DFT results

MACE-MPA-0 (machine-learned potential) run on Al2GeSiO7 (space group Cm) finished: GH = 79.02 GPa, Young's modulus (Voigt–Reuss–Hill average) = 203.7 GPa
PET-MAD-S 1.6 (machine-learned potential) run on TiNbRu2 (space group P4/mmm) finished: GH = 83.17 GPa, Young's modulus (Voigt–Reuss–Hill average) = 214.3 GPa, elastic tensor component C11 = 275.2 GPa, elastic tensor component C12 = 127.0 GPa, elastic tensor component C13 = 104.3 GPa, elastic tensor component C33 = 297.0 GPa
MACE-MPA-0 (machine-learned potential) run on ZrV (space group Cmmm) finished: GH = 22.69 GPa, Young's modulus (Voigt–Reuss–Hill average) = 63.07 GPa, Voigt-Reuss-Hill Poisson ratio ν_VRH = 0.390, vL (polycrystal) = 4.410 km/s, polycrystalline transverse sound velocity = 1.876 km/s, ΘD (elastic) = 239.6 K
PET-OMat-S (machine-learned potential) run on Na4SrSe2I2 (space group P4/mmm) finished: GH = 5.77 GPa, Young's modulus (Voigt–Reuss–Hill average) = 15.54 GPa, elastic tensor component C11 = 24.44 GPa, elastic tensor component C12 = 15.16 GPa, elastic tensor component C13 = 12.60 GPa, elastic tensor component C33 = 23.02 GPa